{"compound": "Al₄CoNi₂", "space_group": "R3̄m", "method": "DFT (LDA)", "density of states N(E) averaged over approximately E_F ± 0.2 eV [states/eV per atom]": 0.749}
{"compound": "A15 SnTa₃", "system": "under 8 GPa", "method": "DFT-HSE06", "density of states N(E) averaged over approximately E_F ± 0.2 eV [states/eV per atom]": 0.726}
{"compound": "CuRhMg₅", "space_group": "P4/mmm", "method": "TM", "density of states N(E) averaged over approximately E_F ± 0.2 eV [states/eV per atom]": 0.405}
{"compound": "VHfAl₂N₄", "space_group": "R3m", "method": "v2-sregTM", "density of states N(E) averaged over approximately E_F ± 0.2 eV [states/eV per atom]": 0.219}
{"compound": "Cu₅Ni₂Rh", "space_group": "C2/m", "method": "DFT-PBEsol", "density of states N(E) averaged over approximately E_F ± 0.2 eV [states/eV per atom]": 1.111}
{"compound": "Pt₂NiFe", "space_group": "P1̄", "method": "HSEsol", "density of states N(E) averaged over approximately E_F ± 0.2 eV [states/eV per atom]": 0.311, "spin polarisation near the Fermi level [%]": -17.99, "maximum atom-resolved spin moment [μB]": 3.603}
{"compound": "FeRe₇", "space_group": "Fm3̄m", "system": "lattice fixed to that of Mn₇Fe", "method": "WC", "density of states N(E) averaged over approximately E_F ± 0.2 eV [states/eV per atom]": 0.617, "maximum atom-resolved spin moment [μB]": 0.000}
{"compound": "InB₃N₃P", "space_group": "Amm2", "system": "under 6 GPa", "method": "MN15-L", "density of states N(E) averaged over approximately E_F ± 0.2 eV [states/eV per atom]": 0.277}